First-principles data

crystal & symmetry & system & functional & remark & result \\
\hline
S4 Te2 Zr3 & P-3m1, #164 & - & r2SCAN+D3(BJ) & - & density of electronic states g(E) within roughly 0.2 eV on either side of the Fermi level 0.207 states/eV per atom \\
O6 Pb2 W1 Zn1 & Fm-3m, #225 & - & PET-OMat-S (machine-learned potential) & - & bulk elastic modulus 137 GPa \\
C6H4ClN3 & P-1, #2 & at 0.5 GPa & optPBE-vdW & doubtful & conduction-band effective mass 3.77 mₑ \\
Mo2 Se8 Zr1 & P-3m1, #164 & - & PET-OMAD-S+D3(BJ) (machine-learned potential) & doubtful: it relaxed to a cell whose proportions differ from the given one's by over 8% & elastic stiffness c11 51.97 GPa; elastic stiffness c12 65.84 GPa; elastic stiffness c13 24.49 GPa; elastic stiffness c33 26.86 GPa; elastic stiffness c44 9.81 GPa \\
ordered Cd0.5Zn0.5O & I4_1/amd, #141 & at 10 GPa & r²SCAN & - & length of lattice vector a 4.484 Å; c 8.723 Å; ρ_calc 7.945 g/cc; avg. NN distance rNN 2.069 Å; distance from oxygen to the closest atom in its first coordination shell 2.009 Å; longest O–neighbour distance in the first coordination sphere 2.352 Å \\
C3 Nb2 Zr2 & C2/m, #12 & - & HSE & - & mean atomic volume 14 Å³ per atom \\
Al6 As5 Sb1 & R3, #146 & - & PBEsol+D3(BJ) & - & computed minimum direct band gap 1.295 eV \\
kyanite (Al2SiO5) & - & -1.2% biaxial strain in the (100) plane & rigid-ion Morse (force field) & - & strain energy per atom 3.411 meV per atom; mean in-plane normal stress in the tension-positive convention -5.089 GPa \\
Au1 C2 Sb1 Ta4 & P-6m2, #187 & - & GGA-PBEsol & - & density of electronic states g(E) within roughly 0.2 eV on either side of the Fermi level 0.286 states/eV per atom \\
Cu2 P2 U1 & P-3m1, #164 & +0.75% biaxial strain in the (10-10) plane & SevenNet-l3i5 (machine-learned potential) & - & mean atomic volume 17 Å³ per atom \\
CsNaTlBi & R3m & - & GGA-PBEsol & - & mean atomic volume 39 Å³ per atom \\
ordered Cd0.5Zn0.5Te & P-4m2, #115 & +1% uniaxial strain along [110] & AM05 & - & conduction-band effective mass 0.07 mₑ \\